Simulation summary

At the DFT (r2SCAN) level, AsPa2S (P4/mmm) shows a density of 10.40 g/cm³, a cohesive energy of 6.08 eV/atom and a states at Fermi level of 1.293 per eV per atom.
At the DFT (r2SCAN) level, InSbV6 (Pm-3) shows a formation energy of -0.12 eV per atom.